First-principles data

Within rev-vdW-DF2, interstitial nitrogen just below the ruthenium (10-11) surface (1.5 N atoms/nm², most stable site 2.15 to 4.3 Å deep) is found to have a vertical position of N above the clean surface's outermost atoms of -3.10 angstrom, a closest nitrogen–ruthenium contact distance of 2.01 angstrom and a Bader effective charge of N of -1.04 e.